Simulation summary

| formula | symmetry | case | functional | remark | result |
|---|---|---|---|---|---|
| Cd5Se2Te3 | Imm2 | (100) surface, 9.0 Å film | vdW-DF2 | - | E_vac − E_VBM 5.70 eV |
| Ba4NaO12Ta3 | Im-3m | - | PBEsol | - | average volume per atom 14.0 A^3/atom |
| O2Zr(010) surface | C2/m | 16.3 Å film | LDA | - | E_vac − E_VBM 6.82 eV |
| GeLaMn | P4/nmm | neutral Mn-on-La antisite defect (MnLa), 24-atom cell | PBEsol+DMFT | - | largest screened d-shell local moment in the paramagnetic phase 3.521 Bohr magnetons; instantaneous d-shell moment (maximum over sites) 3.688 Bohr magnetons |
| NiAs-type AlP | P63/mmc | Cu substituting for Al, 1 in 18 | r²SCAN | - | density of electronic states g(E) within roughly 0.4 eV on either side of the Fermi level 0.209 states/eV per atom |
| Co2Ni2Pt | I4/mmm | - | PET-OMat-S (machine-learned potential) | - | elastic stiffness constant C44 120.4 GPa; Poisson's ratio ν_H in the Hill approximation 0.307; polycrystalline longitudinal sound velocity 5.248 km/s; transverse wave speed c_T in a polycrystalline solid 2.771 km/s; elastic Debye temperature θ_D 403.8 K |
| ordered Rb0.5Li0.5HCl2 | I222 | - | TASK | - | directionally averaged hole effective mass (harmonic mean) 2.028 mₑ |
| Ba2SrCaP2O | Immm | - | SevenNet-0 (machine-learned potential) | - | average volume per atom 27.3 A^3/atom |
| GaMg6Zn | I4/mmm | Tl at the Ga position (TlGa), 1 in 5 | SevenNet-0 (machine-learned potential) | - | substitution energy E_sub 0.47 eV |
| MgScCuZn | F-43m | neutral Mg-on-Cu antisite, 32-atom cell | SOGGA | - | density of electronic states g(E) within roughly 0.4 eV on either side of the Fermi level 0.483 states/eV per atom |
| Co4Ni5(100) surface | I4/mmm | 7.4 Å film | r2SCAN+rVV10 | - | density of electronic states g(E) within roughly 0.2 eV on either side of the Fermi level 0.973 states/eV per atom; electron spin polarization in an energy window around E_F -72.50 %; maximum local spin moment 2.119 Bohr magnetons |
| Hf2PbC | P63/mmc | (11-20) surface, 8.3 Å film | r²SCAN | - | average nearest-neighbour interatomic distance 2.414 angstrom; film thickness measured between the outermost atomic centers 7.095 angstrom; minimum interatomic distance 2.155 angstrom |
| Ag2Au3CuIn4Sn2 | Fmm2 | - | r2SCAN+SOC | - | calculated electronic band gap 0.00 eV |
| Cu2O(100) surface | Cmcm | 5.5 Å film | r²SCAN | - | average nearest-neighbour interatomic distance 1.824 angstrom; film thickness measured between the outermost atomic centers 3.949 angstrom; minimum interatomic distance 1.784 angstrom |
| GeNi2Sr | P6_3/mmc | Cu at the Ni position (CuNi), 1 in 16 | MACE-MPA-0 (machine-learned potential) | - | substitution energy E_sub 0.19 eV |
| Ir2RhSc4(0001) surface | R-3m | 14.6 Å film | HSE12s | - | calculated electronic band gap 0.00 eV |
| AlO6Sr2Ti | Fm-3m | Ba at the Sr position (BaSr), 1 in 8 | PBEsol | - | density of electronic states g(E) within roughly 0.4 eV on either side of the Fermi level 0.496 states/eV per atom |
| Co5Pt7 | Cm | neutral interstitial H atom (H_i), 36-atom cell | EV93 | - | density of electronic states g(E) within roughly 0.4 eV on either side of the Fermi level 0.995 states/eV per atom; electron spin polarization in an energy window around E_F -48.45 %; net spin magnetisation per cell 34.7 Bohr magnetons; maximum local spin moment 1.946 Bohr magnetons |
| Ag4Al5Ca2 | Fmmm | Zn at the Al position (ZnAl) (site 3 of 3), 1 in 15 | r2SCAN+rVV10 | - | substitution energy E_sub 0.01 eV |
| HfMo4Sc | F-43m | Nb at the Mo position (NbMo), 1 in 16 | rev-vdW-DF2 | - | density of electronic states g(E) within roughly 0.4 eV on either side of the Fermi level 0.887 states/eV per atom |
| CrCsSe2 | R-3m | - | PBEsol | - | directionally averaged hole effective mass (harmonic mean) 1.186 mₑ; arithmetic mean of the Voigt and Reuss shear moduli 28.52 GPa; E_VRH 71.55 GPa; elastic stiffness constant C11 89.27 GPa; elastic stiffness constant C12 24.99 GPa; elastic stiffness constant C13 29.31 GPa |
| SeSiY2 | P4/mmm | neutral vacant Si site (VSi), 32-atom cell | PBEsol | - | density of electronic states g(E) within roughly 0.4 eV on either side of the Fermi level 0.344 states/eV per atom |
| Ca2GaPd6 | C2/m | - | PET-OMAD-S (machine-learned potential) | - | ΔE_f -0.62 eV/atom |
| IrLiMnO6(11-20) surface | P312 | 5.0 Å film | r²SCAN | - | average nearest-neighbour interatomic distance 1.765 angstrom; film thickness measured between the outermost atomic centers 5.999 angstrom; minimum interatomic distance 1.623 angstrom |
| FLaO4Te | C2/m | - | HSE06 | - | minimum interatomic distance 1.789 angstrom |
| CCrNa3O7Si | P2_1/m | - | PBEsol+DMFT | - | largest screened d-shell local moment in the paramagnetic phase 2.945 Bohr magnetons; instantaneous d-shell moment (maximum over sites) 3.074 Bohr magnetons |
| ordered Mg2Si0.25Ge0.75 | Pm-3m | neutral vacant Ge site (VGe), 24-atom cell, from the pure elements | SevenNet-l3i5 (machine-learned potential) | - | formation enthalpy 2.02 eV |
| GaGeLaRh2 | I4mm | neutral Ge-on-Rh antisite defect (GeRh), 25-atom cell, from the pure elements | r²SCAN | - | formation enthalpy 1.91 eV |
| EuGa(001) surface | C2/m | 5.2 Å film | r²SCAN | doubtful: it includes the strain energy of another functional's geometry | E_surf 0.68 J/m² |
| AlAs4GaInSb | I-4 | - | PBEsol | - | average volume per atom 26.7 A^3/atom |
| Mn2S4V(001) surface | C2/m | 10.4 Å film | HSE06 | doubtful: it includes the strain energy of another functional's geometry | E_surf 1.01 J/m² |
| AsCaNNi | P4/nmm | Sr at the Ca position (SrCa), 1 in 8 | rev-vdW-DF2 | doubtful: it includes the strain energy of another functional's geometry | substitution energy E_sub 0.21 eV |